Simulation summary

crystal, functional, remark, "maximum energy along the proposed reaction path, relative to the adsorbed reactant [eV]"
the reaction CH3CHCH* → CH3CCH* + H* on Mo(321), RPBE//rev-vdW-DF2, no saddle was found on the path; the top lies below the separated reactants or products, -0.07